Calculated properties

DFT (r2SCAN) gives an O atom (bonded to 1 In and 2 Ga; 2.84 Å from the defect) at interstitial H (charge +1; as a hydroxyl; nearest metals Ga at 2.3 Å, Ga at 2.6 Å, In at 2.6 Å, In at 3.0 Å and Ga at 3.0 Å) in In-Ga-Zn oxide (amorphous, 2:3:1 metal atomic ratio) (remark: such values missed their lab check; a learned potential made the glass) a quadrupole coupling C_Q of ¹⁷O of 5.23 MHz and a field-gradient asymmetry η of 0.29.

HSE06 on r²SCAN geometries gives an O atom (bonded to 2 Ga and 1 Zn; 3.65 Å from the defect) at an O vacancy (charge 0; the missing O was bonded to 3 Ga; nearest metals Ga at 1.2 Å, Ga at 1.7 Å, Ga at 2.6 Å, Ga at 3.1 Å and Ga at 3.1 Å) in amorphous Ga-Zn-O with Ga:Zn = 5:1 (remark: such values missed their lab check; a learned potential made the glass; includes a lasting rearrangement of the glass) a quadrupole coupling C_Q of ¹⁷O of 5.58 MHz.

LAK on r²SCAN geometries gives an O atom (bonded to 3 Ga and 1 Zn; to 2 Ga and 2 Zn without the defect; 2.42 Å from the defect) at an O vacancy holding one H (charge +1; as H on metal; the missing O was bonded to 3 Ga; nearest metals Ga at 1.8 Å, Ga at 1.9 Å, Ga at 2.8 Å, Ga at 3.5 Å and Ga at 3.7 Å) in amorphous Ga-Zn-O with Ga:Zn = 2:1 (remark: such values missed their lab check; a learned potential made the glass; includes a lasting rearrangement of the glass) a quadrupole coupling C_Q of ¹⁷O of -1.74 MHz.

DFT (r2SCAN) gives an O atom (neighbours In at 2.18 Å (which has 5 O), In at 2.26 Å (6 O), In at 2.28 Å (6 O), In at 2.32 Å (5 O); 2.53 Å from the defect) at an O vacancy (charge +2; the missing O was bonded to 4 In; nearest metals In at 2.3 Å, In at 2.4 Å, In at 2.6 Å, In at 2.7 Å and Ga at 3.3 Å) in In-Ga-Zn oxide (amorphous, 3:2:1 metal atomic ratio) (remark: such values missed their lab check; a learned potential made the glass; the structure isn't a minimum in HSE06) a quadrupole coupling C_Q of ¹⁷O of 4.61 MHz and a field-gradient asymmetry η of 0.21.

DFT (r2SCAN) predicts that an O atom (neighbours Ga at 1.77 Å (which has 4 O), In at 2.13 Å (4 O), In at 2.14 Å (6 O); 2.95 Å from the defect) at an O vacancy (charge 0; the missing O was bonded to 3 Ga; nearest metals Ga at 1.5 Å, In at 2.2 Å, Ga at 2.8 Å, Ga at 2.9 Å and Ga at 3.4 Å) in amorphous In-Ga-O with In:Ga = 1:2 (remark: such values missed their lab check; a learned potential made the glass) has a quadrupole coupling C_Q of ¹⁷O of 4.40 MHz and a field-gradient asymmetry η of 0.70.

DFT (r2SCAN) predicts that an O atom (bonded to 3 Ga at 1.85 to 2.06 Å) in In-Ga-Zn oxide (amorphous, 1:4:1 metal atomic ratio) (defect-free, quenched sample 7) (remark: such values missed their lab check; a learned potential made the glass) has a quadrupole coupling C_Q of ¹⁷O of 5.09 MHz and a field-gradient asymmetry η of 0.79.

HSE06 on r²SCAN geometries predicts that an O atom (bonded to 2 In and 2 Ga; 2.60 Å from the defect) at an O vacancy holding one H (charge -1; as H on metal; the missing O was bonded to 3 In and 1 Ga; nearest metals In at 1.9 Å, Ga at 2.1 Å, In at 2.1 Å, In at 2.6 Å and In at 3.3 Å) in amorphous In-Ga-O with In:Ga = 2:1 (remark: such values missed their lab check; a learned potential made the glass; the structure isn't a minimum in HSE06; it may ionize in a larger cell; metals trap two of the electrons, and in HSE06 such forms are almost never as stable as charge +1) has a quadrupole coupling C_Q of ¹⁷O of -3.55 MHz.

DFT (r2SCAN) gives an O atom (bonded to 3 In at 2.05 to 2.18 Å) in amorphous In-Zn-O with In:Zn = 5:1 (defect-free, quenched sample 4) (remark: such values missed their lab check; a learned potential made the glass) a quadrupole coupling C_Q of ¹⁷O of 5.85 MHz and a field-gradient asymmetry η of 0.56.

DFT (r2SCAN) predicts that an O atom (bonded to 1 In and 3 Zn; 3.58 Å from the defect) at an O vacancy with one H 3.4 Å away (charge -1; as H on metal; the missing O was bonded to 3 In and 1 Zn; the metals nearest to the vacant site are In at 1.7 Å, Zn at 2.0 Å, Zn at 2.2 Å, Zn at 2.7 Å and Zn at 3.0 Å) in amorphous In-Zn-O with In:Zn = 1:3 (remark: such values missed their lab check; a learned potential made the glass; it may ionize in a larger cell; metals trap two of the electrons, and in HSE06 such forms are almost never as stable as charge +1; the sign means little, as η is near 1) has a quadrupole coupling C_Q of ¹⁷O of 4.13 MHz and a field-gradient asymmetry η of 0.97.

HSE06 on r²SCAN geometries predicts that an O atom (bonded to 4 In; to 3 In without the defect; 3.19 Å from the defect) at an O vacancy holding one H (charge +1; as H on metal; the missing O was bonded to 3 In; nearest metals In at 2.1 Å, In at 2.2 Å, In at 2.3 Å, In at 3.1 Å and In at 3.2 Å) in amorphous In2O3 (remark: such values missed their lab check; a learned potential made the glass; the sign means little, as η is near 1) has a quadrupole coupling C_Q of ¹⁷O of 2.28 MHz.

HSE06 on r²SCAN geometries gives an O atom (bonded to 3 In and 2 Zn; 2.92 Å from the defect) at interstitial H (charge +1; as a hydroxyl; nearest metals In at 2.5 Å, Zn at 2.6 Å, In at 2.6 Å, Zn at 2.7 Å and Zn at 2.8 Å) in In-Ga-Zn oxide (amorphous, 2:1:3 metal atomic ratio) (remark: such values missed their lab check; a learned potential made the glass) a quadrupole coupling C_Q of ¹⁷O of -2.25 MHz.

DFT (r2SCAN) predicts that an O atom (bonded to 3 In; 2.56 Å from the defect) at an O vacancy with one H 3.1 Å away (charge -1; as H on metal; the missing O was bonded to 3 In; the metals nearest to the vacant site are In at 1.5 Å, In at 2.1 Å, In at 2.4 Å, Zn at 2.4 Å and In at 3.6 Å) in amorphous In-Zn-O with In:Zn = 2:1 (remark: such values missed their lab check; a learned potential made the glass; it may ionize in a larger cell; metals trap two of the electrons, and in HSE06 such forms are almost never as stable as charge +1; includes a lasting rearrangement of the glass) has a quadrupole coupling C_Q of ¹⁷O of 5.58 MHz and a field-gradient asymmetry η of 0.39.

HSE06 on r²SCAN geometries gives an O atom (bonded to 2 Ga and 1 Zn; 2.90 Å from the defect) at an O vacancy (charge +2; the missing O was bonded to 1 Ga and 2 Zn; nearest metals Zn at 2.2 Å, Ga at 2.7 Å, Zn at 2.8 Å, Zn at 3.0 Å and Ga at 3.5 Å) in amorphous InGaZnO4 generated with a cooling rate of 3 K/ps (remark: such values missed their lab check; a learned potential made the glass; includes a lasting rearrangement of the glass) a quadrupole coupling C_Q of ¹⁷O of 5.13 MHz.

DFT (r2SCAN) predicts that an O atom (bonded to 2 In and 2 Zn; 4.00 Å from the defect) at interstitial H (charge -1; as H on metal; nearest metals Zn at 1.6 Å, In at 1.9 Å, Zn at 2.1 Å, Zn at 2.6 Å and Zn at 3.2 Å) in amorphous In-Zn-O with In:Zn = 1:2 (remark: such values missed their lab check; a learned potential made the glass; usually not the lowest form at this charge) has a quadrupole coupling C_Q of ¹⁷O of 2.04 MHz and a field-gradient asymmetry η of 0.63.

LAK on r²SCAN geometries gives an O atom (bonded to 3 In; 3.92 Å from the defect) at interstitial H (charge -1; as H on metal; nearest metals In at 1.8 Å, In at 1.9 Å, In at 2.9 Å, In at 3.2 Å and In at 3.3 Å) in amorphous In-Ga oxide (In:Ga = 3:1) (remark: such values missed their lab check; a learned potential made the glass; usually not the lowest form at this charge) a quadrupole coupling C_Q of ¹⁷O of 4.52 MHz.

DFT (r2SCAN) gives an O atom (bonded to 2 Ga and 2 Zn; 3.38 Å from the defect) at an O vacancy holding two H (charge +2; as one H on metal and a hydroxyl; the missing O was bonded to 2 Ga and 1 Zn; nearest metals Ga at 1.7 Å, Zn at 2.1 Å, Ga at 2.9 Å, Ga at 3.1 Å and Zn at 3.3 Å) in In-Ga-Zn oxide (amorphous, 1:2:1 metal atomic ratio) (remark: such values missed their lab check; a learned potential made the glass; includes a lasting rearrangement of the glass) a quadrupole coupling C_Q of ¹⁷O of 2.21 MHz and a field-gradient asymmetry η of 0.73.

LAK on r²SCAN geometries gives an O atom (bonded to 3 In and 1 Zn; 3.61 Å from the defect) at an O vacancy (charge +2; the missing O was bonded to 2 In, 1 Ga and 1 Zn; nearest metals Zn at 2.3 Å, In at 2.5 Å, In at 2.7 Å, Ga at 2.9 Å and In at 3.1 Å) in In-Ga-Zn oxide (amorphous, 3:1:1 metal atomic ratio) (remark: such values missed their lab check; a learned potential made the glass) a quadrupole coupling C_Q of ¹⁷O of 2.09 MHz.

HSE06 on r²SCAN geometries predicts that an O atom (bonded to 1 Ga and 2 Zn; 3.45 Å from the defect) at interstitial H (charge -1; as H on metal; nearest metals Zn at 1.6 Å, Zn at 1.7 Å, Zn at 2.0 Å, Zn at 2.7 Å and Zn at 3.4 Å) in amorphous Ga-Zn-O with Ga:Zn = 1:2 (remark: such values missed their lab check; a learned potential made the glass; usually not the lowest form at this charge) has a quadrupole coupling C_Q of ¹⁷O of 4.73 MHz.

DFT (r2SCAN) predicts that an O atom (bonded to 2 Ga and 1 Zn; 2.74 Å from the defect) at interstitial H (charge -1; as H on metal; nearest metals Zn at 1.6 Å, Zn at 1.7 Å, Ga at 3.2 Å, Ga at 3.2 Å and Ga at 3.5 Å) in amorphous Ga-Zn-O with Ga:Zn = 1:1 (remark: such values missed their lab check; a learned potential made the glass; usually not the lowest form at this charge; includes a lasting rearrangement of the glass) has a quadrupole coupling C_Q of ¹⁷O of 5.35 MHz and a field-gradient asymmetry η of 0.50.

HSE06 on r²SCAN geometries predicts that an O atom (bonded to 3 Ga; 2.95 Å from the defect) at interstitial H (charge -1; as H on metal; nearest metals Ga at 1.6 Å, Ga at 2.0 Å, Ga at 3.1 Å, Ga at 3.6 Å and Ga at 3.6 Å) in amorphous Ga2O3 (remark: such values missed their lab check; a learned potential made the glass; usually not the lowest form at this charge) has a quadrupole coupling C_Q of ¹⁷O of 5.10 MHz.

LAK on r²SCAN geometries predicts that an O atom (bonded to 2 In and 1 Ga; 3.23 Å from the defect) at interstitial H (charge +1; as a hydroxyl; nearest metals Ga at 2.3 Å, Ga at 2.6 Å, Ga at 2.8 Å, Ga at 2.8 Å and Ga at 2.8 Å) in amorphous In-Ga-O with In:Ga = 1:5 (remark: such values missed their lab check; a learned potential made the glass; the sign means little, as η is near 1) has a quadrupole coupling C_Q of ¹⁷O of 4.22 MHz.

LAK on r²SCAN geometries predicts that an O atom (neighbours Zn at 1.93 Å (which has 4 O), Zn at 1.96 Å (4 O), In at 2.03 Å (5 O); 3.91 Å from the defect) at an O vacancy holding one H (charge +1; as H on metal; the missing O was bonded to 1 In and 2 Zn; nearest metals Zn at 1.9 Å, Zn at 1.9 Å, In at 2.8 Å, Ga at 3.2 Å and Ga at 3.4 Å) in In-Ga-Zn oxide (amorphous, 1:1:2 metal atomic ratio) (remark: such values missed their lab check; a learned potential made the glass) has a quadrupole coupling C_Q of ¹⁷O of 4.54 MHz and a field-gradient asymmetry η of 0.59.